DFT results

Calculations on Mg$_2$HgSTe$_2$ (Imm2) with evGW0@r2SCAN yield a calculated smallest direct gap of 2.196 eV.
With DFT-HSE06, we obtain for Zn$_2$Cd$_4$SeTe$_5$ (P3m1) (+1.5% biaxial strain parallel to (0001)) a calculated band gap of 1.37 eV.
Calculations on Sr2CaSnO (P4/mmm) with vdW-DF2 yield a highest zone-centre vibration of the computed cell of 323.3 cm⁻¹.
With bond-order (force field), we obtain for CdZn$_4$Te$_5$ (P3m1) (remark: without LO-TO splitting) a top optical phonon of 237 cm⁻¹.
Calculations on SrCaHf$_2$N$_4$ (P4mm) with DFT-r2SCAN (remark: doubtful) yield a mean electron mass of 0.35 electron masses.
Calculations on Cs$_2$SrMnI$_4$Br$_2$ (I4/mmm) with DFT (LDA) (remark: doubtful: it includes the strain energy of another functional's geometry) yield an energy of formation of -1.55 eV per atom.
With SevenNet-0 (machine-learned potential), we obtain for Zr$_2$WSi$_6$ (C222) (lattice parameters set to Ta$_2$WSi$_6$ values) (remark: without LO-TO splitting) a top optical phonon of 425 cm⁻¹.
With DFT-PBEsol, we obtain for Mo2Al (Fmmm) a density of states within about 0.2 eV of the Fermi level of 0.639 states/eV per atom, a mean Fermi velocity of 5.412 10⁵ m/s, a shear modulus (Hill average) of 91.43 GPa, a Young's modulus (Hill average) of 239.5 GPa, a Drude plasma energy (mean over directions) of 6.084 eV and a resistivity times mean free path, ρλ (mean over directions) of 8.095 10⁻¹⁶ Ω m².
With vdW-DF3-opt1, we obtain for Ir$_4$As$_4$TeSe$_3$ (R3) (remark: doubtful: it includes the strain energy of another functional's geometry) an energy of formation of -0.45 eV per atom.
With DFT (LDA), we obtain for Y$_4$RuCo (I422) (lattice parameters set to Sc$_4$RuCo values) a density of states within about 0.2 eV of the Fermi level of 1.108 states/eV per atom.
Calculations on Mg$_2$PtAg (Pmmm) with DFT-PBEsol (remark: without LO-TO splitting) yield a top optical phonon of 307 cm⁻¹.
With DFT-HSE06, we obtain for ZrIr$_2$Li (P4/mmm) (lattice parameters set to ZrIr$_2$Zn values) a calculated band gap of 0.00 eV.
Calculations on CsAuF6 (R-3) (-3% biaxial strain in the (10-10) plane) with r2SCAN+D3(BJ)-ATM yield an energy relative to the unstrained cell of 4.087 meV/atom and a mean in-plane stress, positive in tension of -1.339 GPa.
Calculations on Sc$_3$RuAg$_2$ (P4/mmm) (uniaxially strained by +2% along [001]) with vdW-DF3-opt2 yield a volume of 18.5 Å³ per atom.
Calculations on Re$_2$S$_2$TeSe (Imm2) with vdW-DF3-opt1 yield an energy of formation of -0.50 eV per atom.
With DFT-PBEsol, we obtain for Ti$_4$Co$_3$Cu (Pmmm) (under +1.5% shear between [100] and [010]) a lowest optical phonon at the zone centre (negative if imaginary) of -42.62 cm⁻¹.